{"compound": "amorphous In-Ga-Zn oxide (In:Ga:Zn = 1:3:2)", "system": "H atom (neighbours Zn at 1.61 Å (which has 3 O), Ga at 1.79 Å (4 O); nearest O at 2.38 and 2.39 Å) at an O vacancy holding two H (charge 0; as two H on metals; the missing O was bonded to 1 Ga and 3 Zn; nearest metals Zn at 1.7 Å, Zn at 2.0 Å, Ga at 2.3 Å, Zn at 2.9 Å and Ga at 3.2 Å)", "method": "r²SCAN", "remark": "such values missed their lab check, which had only other elements; a learned potential made the glass", "quadrupole coupling C_Q of ²H [MHz]": 0.056, "field-gradient asymmetry η": 0.49}
{"compound": "bare (100) face of MgO", "system": "surface Mg atom (bonded to 5 O, and to Al of the adsorbate; 0.1 Å below the adsorbate-free surface's top heavy atom; one of 2 alike) beside the adsorbed product of the step AlMe3 → AlMe2* + Me*, adsorbate coverage of 0.71 per nm²", "method": "r2SCAN ΔSCF on r2SCAN+rVV10 geometries", "remark": "its lab check passed, but had no case like this; its calibration, in a metal, may not carry over; the product may have lower forms", "core-level Mg 2p3/2 binding energy (from the vacuum level of the adsorbate-free surface, calibrated to one measured line) [eV]": 53.59}